Simulation summary

crystal  symmetry  case  functional  remark  result
wurtzite GaN  -  boron-on-gallium substitution complexed with the nitrogen vacancy, charge +3, Cs symmetry, local vibrational mode: the 4th highest of 9  DFT-r2SCAN  may lie within the host's longitudinal optical band  harmonic vibrational wavenumber 758 1/cm; ω_harm (defect B: ¹¹B → ¹⁰B) 782 1/cm
adsorbate-free Mo(110)  -  band of the skeletal bend at N bonded to two C and two Mo (the higher in wavenumber of 2 such; one mode per cell) at the reacting site after the step NMe2* → MeN=CH2* + H* (earlier: NMe2 is adsorbed alone), lateral cell size 1.1 nm²  rev-vdW-DF2  such values missed their lab check in r2SCAN+rVV10; the product may have lower forms  ω_harm 525 1/cm
fluorinated monoclinic ZrO2(-111), with 18.0 F per nm²  -  band of the antisymmetric Zr-F stretch of F bonded to three Zr (mixed with the Zr-F stretch of F bonded to two Zr; one mode per cell), lateral cell size 1.3 nm²  rev-vdW-DF2  such values missed their lab check in r2SCAN+rVV10  ω_harm 504 1/cm
α-cristobalite SiO2(101) with 4.9 single silanols per nm²  -  band of the bend of OH bonded to B (mixed with the symmetric B-O stretch of OH bonded to B; the 3rd highest in wavenumber of 3 such; one mode per cell) at the reacting site before the step B-O-H* + Hf(NMe2)4 → B-O-Hf(NMe2)3* + HNMe2 (earlier: BCl3 binds at O-H and loses Cl as HCl, then H2O replaces the grafted group's Cl with OH, releasing HCl (twice)), 1.6 nm² cell  DFT-PBEsol  such values missed their lab check in r2SCAN+rVV10  ω_harm 968 1/cm
amorphous InGaZnO4 surface with 6.9 OH groups per nm²  -  band of the O-H stretch of OH bonded to Ga and Si (one mode per cell) at the reacting site after the step O-SiH2(NHtBu)* + H2O → O-SiH2(OH)* + tBuNH2 (earlier: SiH2(NHtBu)2 binds at O-H and loses NHtBu as tBuNH2), lateral cell size 1.2 nm²  r2SCAN+rVV10  such values missed their lab check in r2SCAN+rVV10; one small patch, and a learned potential made the glass; the product may have lower forms  ω_harm 3686 1/cm; anharmonic vibrational frequency in the Morse approximation 3491 1/cm; harmonic wavenumber ν̃ of the deuterated analogue (D instead of H) 2684 1/cm
ZnTe  F-43m  Cl on Te's site next to interstitial H, charge 0, C2v symmetry, local vibrational mode: the 3rd highest of 4, a bend or wag of H across its bonds to Zn and Zn  HSE06 at r2SCAN's lattice  -  harmonic frequency calculated in the 64-atom host supercell with one k-point 527 1/cm
Si(001)-2×1 without spectator adsorbates  -  band of the antisymmetric Ge-Si stretch of SiH bonded to two Ge and Si (mixed with the motion of the slab's own bonds; one mode per cell) at the reacting site after the step SiH2* → SiH* + H* (bridging neighbouring atoms of two dimers in one row (Ge and Ge)), lateral cell size 2.4 nm²  rev-vdW-DF2  the product may have lower forms  ω_harm 330 1/cm
zinc-blende ZnSe  F-43m  Al on Zn's site next to N on Se's site, charge 0, C3v symmetry, local vibrational mode: the 2nd highest of 4, 2-fold degenerate  RPBE at r2SCAN's lattice  -  harmonic frequency calculated in the 64-atom host supercell with one k-point 477 1/cm
β-phase Si3N4 (0001) surface with areal densities of 6.0 NH2/nm² and 6.0 NH/nm²  -  band of the wag of NH2 bonded to Hf (mixed with the torsion of NH2 bonded to Hf; 3 modes per cell) at the reacting site after the step N-HfCl(NH2)2* + NH3 → N-Hf(NH2)3* + HCl (earlier: HfCl4 binds at N-H and loses Cl as HCl, then NH3 replaces the grafted group's Cl with NH2, releasing HCl (twice)), lateral cell size 1.5 nm²  r2SCAN+rVV10  such values missed their lab check in r2SCAN+rVV10; the product may have lower forms; less sure, as it couples to atoms that were held  harmonic vibrational frequency (intensity-weighted average) 447 1/cm; harmonic wavenumber ν̃ of the deuterated analogue (D instead of H) 336 1/cm
fluorinated α-Al2O3(0001), with 15.3 bridging F per nm²  -  band of the antisymmetric Al-F stretch of F bonded to two Al (mixed with the Al-F stretch of F bonded to two Al; the higher in wavenumber of 2 such; 2 modes per cell), lateral cell size 1.4 nm²  DFT-PBEsol  such values missed their lab check in r2SCAN+rVV10  harmonic vibrational frequency (intensity-weighted average) 568 1/cm
hydroxyl-terminated monoclinic HfO2(-111) with 2.3 terminal and 2.3 bridged OH per nm²  -  band of the bend of CH bonded to two C and Ru (mixed with the C-C stretch of CH bonded to two C and Ru; the 4th highest in wavenumber of 6 such; 2 modes per cell) at the reacting site after the step O-H* + RuCp2 → O-Ru(C5H5)* + CpH, lateral cell size 1.3 nm²  r2SCAN+rVV10  such values missed their lab check in r2SCAN+rVV10; the product may have lower forms  harmonic vibrational frequency (intensity-weighted average) 1006 1/cm; harmonic wavenumber ν̃ of the deuterated analogue (D instead of H) 778 1/cm
2H-MoS2  P63/mmc, hexagonal  carbon-on-sulfur substitution complexed with a rhenium-on-molybdenum substitution, 2H polytype, at the measured lattice, charge +1, Cs symmetry, local vibrational mode: the 3rd highest of 3  DFT-PBEsol  -  harmonic vibrational wavenumber 593 1/cm
O/Ru(0001) at θ = 1/4 ML, hcp hollow sites, (2×2)  -  band of the umbrella of CH3 bonded to Al and Ru (one mode per cell) at the reacting site after the step AlMe3 → AlMe2* + Me*, lateral cell size 1.0 nm²  r2SCAN+rVV10  such values missed their lab check in r2SCAN+rVV10; the product may have lower forms  ω_harm 1214 1/cm; harmonic wavenumber ν̃ of the deuterated analogue (D instead of H) 924 1/cm
zinc-blende InP  F-43m, cubic  boron-on-indium substitution complexed with interstitial hydrogen, charge +1, C3v symmetry, local vibrational mode: the 6th highest of 10, mostly of atoms other than the defect's H and B, in a phonon gap  DFT-r2SCAN  its lab check passed, but had no case like this  harmonic vibrational wavenumber 267 1/cm
2×1-reconstructed (100) face of germanium with each row consisting of identically oriented OH–Ge–Ge–H dimers  -  band of the Ge-O stretch of O bonded to Ge and Mo (mixed with the Mo-O stretch of O bonded to Ge and Mo; one mode per cell) at the reacting site after the step O-H* + MoO2Cl2 → O-MoO2Cl* + HCl, lateral cell size 1.3 nm²  DFT-PBEsol  the product may have lower forms  ω_harm 449 1/cm
wurtzite ZnO  P63mc, hexagonal  copper-on-zinc substitution complexed with a silicon-on-zinc substitution, charge +2, C1 symmetry, local vibrational mode: the highest of 4, mainly a stretch of O-Si  HSE06 at r2SCAN's lattice  its lab check passed, but had no case like this  harmonic vibrational wavenumber 890 1/cm
4H-SiC  -  boron-on-silicon substitution complexed with a boron-on-silicon substitution, 4H polytype, charge 0, C1 symmetry, local vibrational mode: the 2nd highest of 4, mostly of atoms other than the defect's B and B, in a phonon gap  HSE06 at r2SCAN's lattice  its lab check passed, but had no case like this  harmonic vibrational wavenumber 722 1/cm
adsorbate-free Rh(111)  -  band of the antisymmetric deformation of CH3 bonded to C (mixed with the umbrella of CH3 bonded to C; the lower in wavenumber of 2 such; one mode per cell) at the reacting site before the step Et* + H* → C2H6 (earlier: C2H6 dissociates at a bond to H), lateral cell size 1.0 nm²  rev-vdW-DF2  such values missed their lab check in r2SCAN+rVV10  ω_harm 1341 1/cm